DFT results

Formula	Symmetry	System	Functional	Remark	Electron affinity [eV]
BaAlSiF	P4/nmm, tetragonal	(101) surface plane, t<sub>film</sub> = 11.5 Å	HSE06	-	3.7
Sb<sub>3</sub>AsS<sub>6</sub>	-	Se substituting for S (Se<sub>S</sub>) (site 4 of 6) in a sheet, 1-in-18 replacement	LDA	doubtful	4.6
Pb3SSeTe(110) surface	P2_1/m	7.7 Å thick	WC	-	3.4
CaAuP	P6<sub>3</sub>/mmc, hexagonal	(11-20) surface plane, t<sub>film</sub> = 4.2 Å	HSE06	-	3.0
CdZn<sub>4</sub>S<sub>3</sub>Se<sub>2</sub>	I-4m2, tetragonal	(100) surface plane, t<sub>film</sub> = 7.8 Å	r2SCAN	-	3.7
HgGeS	P3m1, trigonal	(11-20) surface plane, t<sub>film</sub> = 10.7 Å	r²SCAN+SOC	-	4.3
La<sub>2</sub>SnI<sub>2</sub>	P-3m1, trigonal	2D slab, 2-layer-thick film	LAK	-	4.2
MgGa2GeO6	C2/c	(010) surface, 10.4 Å film	r²SCAN+D3(BJ)	-	5.3
In<sub>3</sub>Al<sub>2</sub>As<sub>4</sub>Sb	Imm2, orthorhombic	(010) surface plane, t<sub>film</sub> = 4.3 Å	HSE06	-	3.4
CsAcTe<sub>2</sub>	R-3m, rhombohedral	(11-20) surface plane, t<sub>film</sub> = 9.7 Å	MS-PBEl	-	2.0
Cs<sub>2</sub>SnCl<sub>2</sub>I<sub>2</sub>	I4/mmm, tetragonal	(100) surface plane, t<sub>film</sub> = 11.1 Å	r2SCAN	-	2.7
Cu<sub>2</sub>ZnSiO<sub>4</sub>	C2/m, monoclinic	(010) surface plane, t<sub>film</sub> = 7.0 Å	HSE12	-	3.0
InAl<sub>3</sub>P<sub>2</sub>As<sub>2</sub>	R3m, rhombohedral	(11-20) surface plane, t<sub>film</sub> = 6.0 Å	HSE06	-	4.8
RbMoPO5Cl	P4/nmm	(100) surface, 9.7 Å film	LDA	-	4.8
PbHfO3	R-3	(11-20) surface, 8.5 Å film	HSE06	-	2.3
CdZn4S2Se3	Imm2	(100) surface, 3.9 Å film	r²SCAN+D3(BJ)-ATM	-	3.3
In<sub>2</sub>S<sub>3</sub>	Fddd, orthorhombic	(010) surface plane, t<sub>film</sub> = 5.4 Å	r2SCAN	-	3.9
HgP<sub>2</sub>	Pna2<sub>1</sub>, orthorhombic	(100) surface plane, t<sub>film</sub> = 19.6 Å	GAM	-	3.3
InSbSe<sub>3</sub>	Cmc2<sub>1</sub>, orthorhombic	2D slab, number of layers: 1	r²SCAN+D3(BJ)	-	4.7
UO3	P212121	(100) surface, 7.8 Å film	r2SCAN	-	5.7
Tl<sub>2</sub>HSBr	P2<sub>1</sub>/m, monoclinic	(100) surface plane, t<sub>film</sub> = 12.0 Å	N12	-	2.6
BaSrZn2SiSn	P3m1	(11-20) surface, 8.9 Å film	vdW-DF2	-	2.7
BaZnSe<sub>2</sub>	P4<sub>2</sub>/m, tetragonal	(101) surface plane, t<sub>film</sub> = 4.3 Å	EV93	-	2.7
MgZnSe2	Pmn21	(100) surface, 10.2 Å film	HSEsol	-	3.4
SrIn2SnO6	R-3	(11-20) surface, 5.5 Å film	r2SCAN	-	4.0
SrSn<sub>2</sub>Te<sub>3</sub>	C2/m, monoclinic	(010) surface plane, t<sub>film</sub> = 13.7 Å	HISS	-	4.8
Cs<sub>3</sub>Ag<sub>2</sub>Cl<sub>3</sub>Br<sub>2</sub>	I4/mmm, tetragonal	(100) surface plane, t<sub>film</sub> = 7.7 Å	HSE06	-	2.3
CuSO<sub>4</sub>	P2<sub>1</sub>/m, monoclinic	2D slab, 2-layer-thick film	r²SCAN+D4	not the ground state	6.6
lithium azide (LiN<sub>3</sub>)	-	(010) surface plane, t<sub>film</sub> = 6.6 Å	optB86b-vdW	-	1.9
NaRhF6(001) surface	Fm-3m	8.3 Å thick	HSE06	-	7.6
CaCu2GeSe4	I-42m	(100) surface, 9.1 Å film	r2SCAN	-	3.8
GaAlS<sub>3</sub>	-	neutral S vacancy (V<sub>S</sub>) (next to 3 Al and 1 Ga) in a sheet, 20-atom supercell	r2SCAN	doubtful	3.8